{"compound": "AlB2-type VB2", "space_group": "P6/mmm", "method": "AM05", "density of states within about 0.4 eV of the Fermi level [states/eV per atom]": 0.399}
{"compound": "tetragonal CrPt", "space_group": "P4/mmm", "method": "PBEsol", "density of states within about 0.4 eV of the Fermi level [states/eV per atom]": 1.181, "spin polarisation near the Fermi level [%]": 23.78, "largest spin moment on one atom [μB]": 0.687, "lab value": "CrPt (CuAuI type, P4/mmm): ordered moment = 2.24 μB (for Cr, 300 K, atomically ordered)"}
{"compound": "monoclinic Ba4Cu3Ag3", "space_group": "P2/m", "system": "superlattice with 1/1 periodicity", "method": "vdW-DF", "density of states within about 0.4 eV of the Fermi level [states/eV per atom]": 0.531}
{"compound": "Hf4Mo", "space_group": "C2/m", "method": "r2SCAN", "density of states within about 0.4 eV of the Fermi level [states/eV per atom]": 0.945}